[PET-MAD-S 1.6 (machine-learned potential)] Mo3InS3 [P6_3/m], (0001) slab, t_film = 4.4 Å: γ_surf = 0.97 J/m^2
[PET-OMAD-S (machine-learned potential)] V2WMo2 [R-3m]: ΔHf = -0.11 eV per atom
[HSE06] Ti2ZnN [P63/mmc]: DOS near EF (about ±0.4 eV) = 0.354 states/eV per atom
[r²SCAN] Ba4Mo2S7O [C2/m]: average volume per atom = 23.8 Å3/atom
[HSE06] Hf4ZrC2N3 [C2/m], (100) slab, t_film = 4.7 Å: DOS near EF (about ±0.2 eV) = 0.468 states/eV per atom
[PBEsol] WMo2Si6 [Fmmm]: bulk elastic modulus = 224 GPa
[RS-DDH] Bi3TaO7 [C222_1], point defect Mo(Ta), 1 out of 4: computed E_gap (HOMO-LUMO) = 1.784 eV, total spin moment ms of the cell = 1 μB
[PBEsol] Rb3As2 [C2/c], neutral point defect H(i), As-rich case, periodic cell with 30 atoms: E_f = -0.29 eV
[LDA] Zr3Pt2AuAl3 [P-62m], (10-10) slab, t_film = 11.8 Å: electron work function = 3.46 eV
[PBEsol] Ca2MnPd7P3 [I-4m2], neutral point defect P(i), 26-atom simulation cell, with respect to the elemental phases: E_f = 0.26 eV
[PBEsol] AgInSe2 (silver indium selenide) [R-3m]: a = 3.939 angstrom, c = 19.36 angstrom [experiment: a = 3.947, c = 19.884 Å (α-NaFeO2 type, 300 K, high-pressure phase, metastable at 1 bar)]
[r2SCAN+SOC] FeAl6Si2 [P-62m]: DOS near EF (about ±0.4 eV) = 0.347 states/eV per atom
[vdW-DF] AuAgBiSe3 [P2_1/m], (010) slab, t_film = 6.1 Å: DOS near EF (about ±0.2 eV) = 0.194 states/eV per atom
[HISS+SOC] CdHg2ZnS4 [I-42m], (100) slab, t_film = 5.7 Å: computed energy band gap = 2.55 eV
[HSE06] In3NSb2 [I-4m2]: DOS near EF (about ±0.2 eV) = 0.118 states/eV per atom
[r2SCAN+D3(BJ)] TaW3S5Se3 [P3m1], neutral point defect Cu(i), periodic cell with 36 atoms: maximum atomic displacement in the host lattice = 1.463 angstrom
[DD-r2SCANH] MgInGaO4 [Imma], point defect Zn(In), 1 out of 4: computed largest energy gap near the Fermi level = 3.235 eV, computed E_gap (HOMO-LUMO) = 0.000 eV, total spin moment ms of the cell = 1 μB, maximum local spin moment = 0.203 μB
[PET-OMAD-S (machine-learned potential)] La5Pt2 [C2/c]: Hill shear modulus = 14.45 GPa, Young's modulus E in the Hill approximation = 39.71 GPa, νH = 0.374, polycrystalline longitudinal elastic wave velocity vl = 2.823 km s⁻¹, transverse elastic wave velocity in the polycrystal = 1.266 km s⁻¹, Debye temperature (elastic) = 139.1 K
[r²SCAN] GdOs2Si2 [I4/mmm], (100) slab, t_film = 4.1 Å (remark: doubtful: it includes the strain energy of another functional's geometry): γ_surf = 2.43 J/m^2
[HSE03] Ta3Nb3Pt2 [R32], (10-10) slab, t_film = 8.4 Å: electron work function = 4.04 eV
[r²SCAN] TiPdSi [Pnma], (110) slab, t_film = 9.7 Å: computed energy band gap = 0.00 eV
[PBEsol] Ag3TaSe2Te2 [Cmm2], point defect P(Te), 1 out of 8: computed largest energy gap near the Fermi level = 1.167 eV, computed E_gap (HOMO-LUMO) = 0.000 eV
[PBEsol] CoNi2Cu [P4/mmm], (110) slab, t_film = 3.5 Å: electron work function = 4.98 eV
[TASK] Ru7Ge2Si5 [P4/mmm], point defect Al(Si) (site 2 of 3), 20% Al substitution: DOS near EF (about ±0.4 eV) = 0.158 states/eV per atom